Computed values

When the (100) surface of SrIr4B4 [P42/n] (ending in half a plane of Sr over Ir) is calculated with DFT-r2SCAN, the isotropic surface stress f (tensile positive) is 0.1 N/m. We ran DFT-r2SCAN on the (10-10) YPt2Sn surface [P6_3/mmc, no. 194] (outermost layer half a layer of Sn, subsurface YPt2) and found that its isotropic surface stress f (tensile positive) is 1.4 N/m. We ran DFT-r2SCAN on the (100) EuPt4In surface [F-43m, no. 216] (outermost layer half a layer of Eu, subsurface 2 Pt) and found that its isotropic surface stress f (tensile positive) is 2.0 N/m. When the (100) La2Au surface [Pnma, no. 62] (outermost layer half a layer of La, subsurface La) is calculated with DFT-r2SCAN, the isotropic surface stress f (tensile positive) is 1.3 N/m. When the (102) Co5Si surface [Pmmn, no. 59] (outermost layer Co5Si, subsurface Co5Si) is calculated with DFT-r2SCAN, the isotropic surface stress f (tensile positive) is 3.7 N/m. We ran DFT-r2SCAN on the (001) CaRhIn4 surface [Pmma, no. 51] (outermost layer Ca, subsurface 2 In) and found that its isotropic surface stress f (tensile positive) is 1.4 N/m. When the (100) surface of Hg2GeO4 [Fddd] (ending in 2 O over Hg2Ge) is calculated with DFT-r2SCAN, the isotropic surface stress f (tensile positive) is -0.3 N/m. We ran DFT-r2SCAN on the (201) MnZr2Se4 surface [C2/m, no. 12] (outermost layer Mn0.5Se0.5 (out of MnSe2), subsurface half a layer of Zr, half a layer of Se, half a layer of Se, half a layer of Zr, Mn0.5Se1.5 (out of MnSe2) and Zr) and found that its isotropic surface stress f (tensile positive) is 0.4 N/m. When the (001) surface of KTlO [C2/m] (ending in Tl over O) is calculated with DFT-r2SCAN, the isotropic surface stress f (tensile positive) is 0.3 N/m. When the (101) SrMg4Au surface [Pmma, no. 51] (outermost layer half a layer of Mg, subsurface Sr) is calculated with DFT-r2SCAN, the isotropic surface stress f (tensile positive) is 0.5 N/m. When the (110) Y3InN surface [Pm-3m, no. 221] (outermost layer half a layer of Y, subsurface YInN) is calculated with DFT-r2SCAN, the isotropic surface stress f (tensile positive) is 1.5 N/m. We ran DFT-r2SCAN on the (0001) Mg4PdAu3 surface [R-3m, no. 166] (outermost layer half a layer of Au, subsurface Mg, Au and Mg) and found that its isotropic surface stress f (tensile positive) is 1.0 N/m. When the (101) TbRu2Ge2 surface [I4/mmm, no. 139] (outermost layer Ge, subsurface Ru) is calculated with DFT-r2SCAN, the isotropic surface stress f (tensile positive) is 1.8 N/m. We ran DFT-r2SCAN on the (10-14) SrZrP2 surface [R-3m, no. 166] (outermost layer P, subsurface SrZr) and found that its isotropic surface stress f (tensile positive) is 1.1 N/m. When the (001) NbNiAs surface [Pnma, no. 62] (outermost layer Nb, subsurface As) is calculated with DFT-r2SCAN, the isotropic surface stress f (tensile positive) is 2.8 N/m. When the (01-12) LuBiO2 surface [R-3m, no. 166] (outermost layer O, subsurface LuBi) is calculated with DFT-r2SCAN, the isotropic surface stress f (tensile positive) is 0.4 N/m.